Calculated properties

Task: estimate the r²SCAN+rVV10 result for a free-standing (100) slab of polar orthorhombic (Pca21) HfO$_{2}$ with 8 cation layers (polar axis c, with 2 × (O replaced by 2 F) on each face per 25 Å² cell) (remark: not checked against measurements).
Answer: polar displacement at the film centre normalised to bulk, projected on the bulk polarisation direction 100 %, magnitude of the cation off-centring relative to the anions, parallel to the surface, at the centre of the film 0.289 Å and magnitude of the out-of-plane cation–anion polar displacement at the film center 0.000 Å

Q: What does r²SCAN+rVV10 give for a free-standing (111) slab of polar orthorhombic (Pca21) Hf$_{0.5}$Zr$_{0.5}$O$_{2}$ with 5 cation layers (polar axis c, Hf and Zr in alternate planes, with 6 H2O taken up on each face per 45 Å² cell) (remark: not checked against measurements)?
A: The polar displacement at the film centre normalised to bulk, projected on the bulk polarisation direction is 76 %, the magnitude of the cation off-centring relative to the anions, parallel to the surface, at the centre of the film is 0.222 Å and the polar cation shift u$_{⊥}$ w.r.t. anions (film center, toward the + face) is 0.062 Å.

Q: What does r²SCAN+rVV10 give for a free-standing (110) film of 8 cation layers cut from polar orthorhombic (Pca21) ZrO2 (polar axis c, with 2 × (O replaced by 2 F) on each face per 37 Å² cell) (remark: not checked against measurements)?
A: The polar displacement at the film centre normalised to bulk, projected on the bulk polarisation direction is 86 %, the magnitude of the cation off-centring relative to the anions, parallel to the surface, at the centre of the film is 0.247 Å and the magnitude of the out-of-plane cation–anion polar displacement at the film center is 0.000 Å.